Calculated properties

Formula; Space group; Case; Theory; Remark; Result
gas-phase DEA channel Y(OH)3 + e⁻ → Y(OH)2 + OH⁻; -; -; CCSD(T)//ωB97X-D3(BJ); not checked against measurements; thermochemical threshold at 0 K 3.57 eV
IrAl; Pm-3m; free-standing 0.81 nm diameter [111] nanowire, 20 atoms per repeat, as Al10Ir10, 300 K, current along the wire; PBEsol + non-self-consistent spin-orbit coupling on rescaled r2SCAN geometries; not checked against measurements; "ballistic Landauer conductance 2.86 G₀; ballistic electrical conductance divided by cross-section area 0.430 ×10¹⁵ S/m²; area-normalized ballistic conductance relative to bulk 1.38; conductivity relative to bulk at the same constant relaxation time 0.414"
cubic RuAl; Pm-3m; Pd_Ru center; LAK + defect scattering theory; not checked against measurements; Δρ0/c in the dilute limit 2.16 μΩ cm per at.%
Ag(001)/P4mm-PbTiO3(001)/Ag(001) junction in short circuit; -; 17 cation planes thick, ending in PbO, fcc Ag strained to fit the film, abrupt single-domain model; r2SCAN+rVV10; "not checked against measurements; the electrode is strained by up to 5.0%"; mid-film ε⊥ (vs. bulk clamped to the film's in-plane lattice) -3.0 %
wz-Al0.75Sc0.25N:Ca,Ti with 8.33% Ca and 8.33% Ti as percentages of all cation sites; -; zero external stress, random alloy modelled by one Al28Sc12Ti4Ca4N48 SQS, no domain walls; r2SCAN+rVV10; not checked against measurements; "stiffness matrix element C11 282 GPa; stiffness matrix element C12 148 GPa; stiffness matrix element C13 128 GPa; stiffness matrix element C33 204 GPa; stiffness matrix element C44 94 GPa"
α-cristobalite SiO2(101) with 4.9 single Si-OH groups per nm²; -; etch step F2(g) → F (near the surface, with no covalent bond to it) + F (on the site's own Si), with none of the surface's bonds parted, where F isn't free, but shares its unpaired electron with O, 2.1 Å away (the first reaction of F2 near the Si-O back bond of (*O)3SiF), lateral cell area of 1.63 nm²; r2SCAN+rVV10; -; "F-F interatomic distance at the saddle point, a bond the reaction breaks 1.73 Å; lower bound for the TS imaginary mode (magnitude) 403 1/cm"
ReBe2; P63/mmc; averaged over orientations, single crystal with fully diffuse surfaces; RPBE + a Boltzmann size-effect model; "not checked against measurements; its bulk resistivity comes from a calculation that missed its lab check"; "resistivity at 295 K for a film thickness of 5 nm 27.2 μΩ cm; resistivity at 295 K for a film thickness of 10 nm 22.1 μΩ cm; resistivity at 295 K for a film thickness of 20 nm 19.6 μΩ cm; resistivity at 295 K for a film thickness of 50 nm 18.1 μΩ cm"
GaN(10-10), with one F on each top Ga and one H on each top N; -; "surface Ga atom (bonded to 4 N; 2.5 Å below the surface's top heavy atom; one of 6 alike)"; HSE06 ΔSCF on r2SCAN+rVV10 geometries; "its lab check passed, but had no case like this; its calibration, in a metal, may not carry over"; Ga 2p3/2 binding energy (referenced to the vacuum level, calibrated to one measured line) 1124.09 eV
gaseous GaMe2; -; name: dimethylgallium; B2GP-PLYP-D3(BJ)//ωB97X-D3(BJ); not checked against measurements; "IE_v 6.97 eV; ionization energy (adiabatic) 5.87 eV; vertical electron affinity EA_v 0.54 eV; electron affinity (adiabatic) 0.93 eV; vertical photodetachment energy of the anion 1.22 eV"
elementary step NH2* + O* → NH* + OH* on Ni(111); -; -; rev-vdW-DF2; this method missed its lab check; transition-state energy relative to the separately adsorbed reactants 1.00 eV
the gas-phase reaction BeEt2 → BeHEt + C2H4; -; -; transition-state theory on PBE0-D3(BJ); "not checked against measurements; the saddle lies below the separated products"; "log10[k∞(200 °C)/s⁻¹] -1.5; log10[k∞(300 °C)/s⁻¹] 0.9; log10[k∞(400 °C)/s⁻¹] 2.7"
boron–tantalum neutral-atom pair in isolation; -; lab energies for Ta on stationary B, classical scattering off the repulsive wall of the lowest electronic state found; scalar-relativistic r2SCAN; not checked against measurements; "−(1/N)(dE/dx)_n at E = 1774 eV 469 eV Å²; −(1/N)(dE/dx)_n at E = 5322 eV 825 eV Å²; −(1/N)(dE/dx)_n at E = 17739 eV 1330 eV Å²; −(1/N)(dE/dx)_n at E = 53217 eV 1820 eV Å²"
gaseous PI2⁺; -; singlet, cation of: phosphorus diiodide; ωB97X-D3(BJ); -; zero-point vibrational energy (ZPVE) 0.062 eV
amorphous Al2O3 surface at a coverage of 7.2 F atoms per nm²; -; "surface Al atom (bonded to 3 O and F, and to Cl of the adsorbate; 3.0 Å below the adsorbate-free surface's top heavy atom) beside reacted HfCl4 (split into Cl3Hf (on F and O) and Cl (on Al)), adsorbed at an areal density of 0.90/nm²"; PBEsol ΔSCF on r2SCAN+rVV10 geometries; "its lab check passed, but had no case like this; one small patch, and a learned potential made the glass; the surface is metastable, as it has a lower form; its calibration, in a metal, may not carry over; other products may be lower"; Al 2p3/2 BE (vs. E_vac of the adsorbate-free surface, one-point calibration to experiment) 80.76 eV
Si; -; V_Si-Zn_Si pair, charge -1, spin 1/2, about Cs symmetry, nucleus: Si with 3 Si at 2.36 to 2.41 Å and 1 Zn at 2.76 Å, 3.62 Å from the atom with the most spin, mean of 2 alike; DD-PBE0 on HSE06 geometries; "rough, as it's sensitive to the k-mesh; the isotropic part lacks core polarization"; "isotropic hyperfine interaction with the ²⁹Si nucleus -60.1 MHz; anisotropic ²⁹Si hyperfine constant b (A∥ = a + 2b) -5.10 MHz"
Bi_6 cluster adsorbed on Ta(110); -; putative global minimum, unreacted with the surface; RPBE; "the same calculation in r2SCAN+rVV10 missed its lab check; a larger cell may hold a lower, longer shape"; "binding energy per atom relative to isolated adatoms (positive = bound) -0.03 eV; energy to remove one atom from the cluster as an isolated adatom -0.19 eV; E_bind per atom, free-atom reference (positive = stable) 3.59 eV; energy required to break up into separate 4- and 2-atom clusters on the surface -0.30 eV; energy required to break up into separate 3- and 3-atom clusters on the surface -0.33 eV"